DFT results

According to PBEsol, interstitial H at the (211) twin boundary in θ-CuAl2 (segregant areal density 1.36 nm^-2) (remark: not checked against measurements; may include another fault beside the boundary) has an energy of segregation from the same kind of site in bulk CuAl2 to the most stable site (negative if bound) of -0.11 eV.
At the LAK ΔSCF on r²SCAN geometries level, an O atom (neighbours Ga at 1.87 Å (which has 4 O), In at 2.16 Å (5 O), Zn at 2.26 Å (5 O), In at 2.34 Å (5 O); 2.39 Å from the defect) at an O vacancy (charge +2; the missing O was bonded to 3 In and 1 Zn; nearest metals Zn at 1.7 Å, In at 2.2 Å, In at 2.3 Å, Ga at 3.1 Å and Ga at 3.3 Å) in amorphous InGaZnO4 (a-InGaZnO4) (remark: not checked against measurements; a learned potential made the glass; includes a lasting rearrangement of the glass; without the cell's charged background, about 0.2 eV higher per unit of positive charge) shows a ΔBE(O 1s) relative to the O mean in the defect-free film of 0.24 eV.
At the r²SCAN-D4/SMD//B3LYP-D4 level, the aqueous cleavage of the Si-O bond of Si(OH)-O at a corner of the cube Si8O12, whose other corners bear H (a cluster model of SiO2) by F⁻ (3 additional explicit water molecules, 1 M etchant, associative mechanism) (remark: this method missed its lab check) shows a ΔG(separated reactants → reactant complex) at 25 °C of -6.4 kJ mol⁻¹, a first transition-state free energy referenced to the reactants at infinite separation (silicon–fluorine bond formation, 25 °C) of 112.6 kJ mol⁻¹, a Gibbs free energy of the intermediate (adduct) relative to the separated reactants at 25 °C of -0.3 kJ mol⁻¹, a Gibbs free energy of TS2 (Si–O bond cleavage) relative to the separated reactants at 25 °C of 53.7 kJ mol⁻¹ and a ΔG of the product complex vs. separated reactants (25 °C) of 13.6 kJ mol⁻¹.
According to HISS, Pt on Si's site next to Sn on Si's site in diamond cubic Si (space group Fd-3m) (net spin 0 μB at charge 0 and 1 μB at charge -1) (remark: the spin is unsure; such barriers missed their lab check, and real ones can be far lower) has a Marcus barrier height for electron trapping at the defect with charge 0 of 0.04 eV and a Marcus barrier for valence-band hole capture by the -1 charge state of 2.01 eV.